Computed values

At the HSE06 + SOC level, hole transport in monoclinic RbGaH₂AsO₄F₃ (C2/c, monoclinic) (remark: The holes are so heavy that they may hop rather than move in bands, which the calculation assumes) shows a thermopower at 300 K for a doping level of 1e+18 cm⁻³ of 784 μV/K, a thermopower at 300 K for a doping level of 1e+19 cm⁻³ of 586 μV/K, a thermopower at 300 K for a doping level of 1e+20 cm⁻³ of 387 μV/K and a thermopower at 300 K for a doping level of 1e+21 cm⁻³ of 189 μV/K.
At the PBEsol + SOC level, cubic Pt₆CuGa (Fm3̄m, cubic) shows a (1/ρ)(dρ/dT) at 300 K of 0.35 % per K, a volume resistivity at 77 K of 7.6 uOhm cm, a 8 nm wire resistivity at 300 K along the best of three axes of 51 uOhm cm, an electronic mean free path λ at T = 300 K weighted by contribution to the current of 2.9 nm, a transport relaxation time τ_tr (Drude model, 300 K) of 7.5 fs and a κ_e (Wiedemann–Franz, 300 K) of 19 W m-1 K-1.
At the HSE06 + SOC level, n-type carriers in Ni2In-type strontium difluoride (P6₃/mmc, hexagonal) shows a thermopower at 300 K for a doping level of 1e+18 cm⁻³ of -408 μV/K, a thermopower at 300 K for a doping level of 1e+19 cm⁻³ of -217 μV/K and a thermopower at 300 K for a doping level of 1e+20 cm⁻³ of -71 μV/K.
At the r2SCAN meta-GGA level, Al 2p core electrons in cubic WAl₁₂ (Im3̄, cubic) (reference: aluminium, in space group 225) shows a core-level binding energy referenced to the Fermi level of 72.20 eV, a core-level shift (CLS) of -0.50 eV, an initial-state core-level shift of -0.55 eV and a screening correction to the initial-state core-level shift of 0.05 eV.
According to r2SCAN meta-GGA, monoclinic LiAsSe₂ (Cc, monoclinic) has an α_e of 0.668, an electron polaron stabilization energy of 20 meV, a conduction-band polaron mass of 0.42 m0, a hole Fröhlich coupling constant of 0.694, a polaron binding energy for holes of 21 meV and a polaron-renormalized hole effective mass of 0.65 m0.
According to HSE06 + SOC, holes in K4ZnAs2 (R-3m) has a maximum power factor per unit relaxation time (PF/τ) at 300 K of 17 ×10¹⁰ W/(m K² s), a maximum power factor per unit relaxation time (PF/τ) at 600 K of 18 ×10¹⁰ W/(m K² s) and a maximum power factor per unit relaxation time (PF/τ) at 900 K of 18 ×10¹⁰ W/(m K² s).
According to r2SCAN+rVV10, tetragonal MgSn₃Te₄ (P4/mmm, tetragonal) (remark: without LO-TO splitting) has a highest Γ-point phonon frequency of 193 cm⁻¹.
According to HSE06 + SOC, n-type carriers in cubic silver orthothiophosphate (Ag₃PS₄) (P4̄3n, cubic) has a peak relaxation-time-normalized power factor at 900 K with S at least 100 μV K⁻¹ in absolute value of 10 ×10¹⁰ W/(m K² s).
According to HSE06 + SOC, hole transport in tetragonal SrCuSeF (P4/nmm, tetragonal) has a thermopower at 600 K for a doping level of 1e+18 cm⁻³ of 655 μV/K, a thermopower at 600 K for a doping level of 1e+19 cm⁻³ of 458 μV/K, a thermopower at 600 K for a doping level of 1e+20 cm⁻³ of 267 μV/K and a thermopower at 600 K for a doping level of 1e+21 cm⁻³ of 107 μV/K.
According to PBEsol + SOC, Mg4AuIn2 (I4/mmm) has a high-energy cut-off of the phonon spectrum of 35 meV.
According to r2SCAN meta-GGA, 6H-perovskite Ba₃MgIr₂O₉ has a mean on-site force constant Φ_ii of Ba of 88 N/m, a mean on-site force constant Φ_ii of Mg of 123 N/m, a mean on-site force constant Φ_ii of Ir of 675 N/m and a mean on-site force constant Φ_ii of O of 171 N/m.
According to HSE06 + SOC, hole transport in monoclinic dilithium hexafluorozirconate (Li₂ZrF₆) (C2/c, monoclinic) (remark: The holes are so heavy that they may hop rather than move in bands, which the calculation assumes) has a thermopower at 600 K for a doping level of 1e+18 cm⁻³ of 823 μV/K, a thermopower at 600 K for a doping level of 1e+19 cm⁻³ of 625 μV/K, a thermopower at 600 K for a doping level of 1e+20 cm⁻³ of 427 μV/K and a thermopower at 600 K for a doping level of 1e+21 cm⁻³ of 230 μV/K.
At the r2SCAN meta-GGA level, orthorhombic In₃VO₇ (Cmcm, orthorhombic) shows a formation energy of -2.02 eV/atom.
At the r2SCAN + SOC level, hole transport in cubic ordered AlSb₀.₁₂₅As₀.₈₇₅ (F4̄3m, cubic) shows a thermopower at 900 K for a doping level of 1e+18 cm⁻³ of 645 μV/K, a thermopower at 900 K for a doping level of 1e+19 cm⁻³ of 449 μV/K, a thermopower at 900 K for a doping level of 1e+20 cm⁻³ of 259 μV/K and a thermopower at 900 K for a doping level of 1e+21 cm⁻³ of 107 μV/K.
At the r2SCAN+rVV10 level, triclinic Sb₃SeS₃ (P1̄, triclinic) shows a calculated E_gap of 0.00 eV.
At the HSE06 + SOC level, holes in LiMgAuSn (F-43m) shows a thermopower at 300 K for a doping level of 1e+18 cm⁻³ of 0 μV/K, a thermopower at 300 K for a doping level of 1e+19 cm⁻³ of 0 μV/K, a thermopower at 300 K for a doping level of 1e+20 cm⁻³ of -1 μV/K and a thermopower at 300 K for a doping level of 1e+21 cm⁻³ of 0 μV/K.